Calculated properties

Sr3Rh4Bi4 (#121), Cu_Rh, sublattice concentration 1/12 by BEEF-vdW -> density of states within about 0.4 eV of the Fermi level 0.748 states/eV per atom, spin polarisation near the Fermi level 1.58 %, net spin moment of the cell 1.908 μB, largest spin moment on one atom 0.169 μB
In5P3As2 (#166), (11-20) slab, 3.9 Å thick film by BEEF-vdW -> work function 4.88 eV